First-principles data

With optB86b-vdW, we obtain for MnZnSi [I4/mmm] (remark: doubtful) a magnetic moment per atom of 0.12 μB/atom. With r²SCAN+rVV10, we obtain for GeSO [Cm] a volume per atom of 15.5 A^3/atom. With HISS, we obtain for CoB [Pnma] (-1.6% biaxial strain in the (001) plane) an E_strained − E_unstrained of 7.296 meV atom⁻¹ and a mean in-plane normal stress in the tension-positive convention of -10.28 GPa. Calculations on NbWS2Te2 [P-6m2] with rVV10 yield a formation energy per atom of -0.56 eV/atom. Calculations on Al2In3As3Sb2 [R3m] with DFT (r2SCAN) yield a volume per atom of 28.8 A^3/atom. Calculations on Ca2K2AsP [P-4m2] with PBEsol+SOC yield a m_e* of 0.22 m_e. With DFT (PBEsol), we obtain for cadmium mercury zinc sulfide (Cd2Hg2ZnS5) [Cm] a volume per atom of 23.7 A^3/atom. Calculations on lanthanum copper nitride (La3CuN) [P4/mmm] with DFT (PBEsol) (remark: doubtful) yield a N(E) within ~0.2 eV of E_F of 0.801 states/eV per atom. Calculations on SnHgCuAuS4 [I-4] with WC yield a formation energy per atom of -0.24 eV/atom. Calculations on cesium scandium telluride (CsScTe2) [R-3m] with DFT (PBEsol) yield a volume per atom of 34.4 A^3/atom. Calculations on SiGe [P3m1] (+1.5% biaxial strain in the (0001) plane) with LAK yield a theoretical minimum direct band gap of 1.139 eV. With MACE-MPA-0 (machine-learned potential), we obtain for SnCdCu2SSe3 [Cm] a frequency of the lowest Γ-point optical mode (negative values denote imaginary frequencies) of 49.78 cm^-1.